crystal & symmetry & system & functional & remark & hole mass (harmonic mean over directions) [m_e] \\
\hline
hexagonal CHI$_{3}$ & P6$_{3}$ & at 3 GPa & TASK & - & 0.655 \\
tetragonal Ag$_{2}$MgSiO$_{4}$ & I$\bar{4}$ & at 6 GPa & TASK & doubtful & 2.470 \\
Y2HfN2S2 & I4/mmm & - & r²SCAN & - & 0.361 \\
triclinic HfZrPdS$_{6}$ & P1 & -1% biaxial strain in the (010) plane & WC & doubtful & 1.032 \\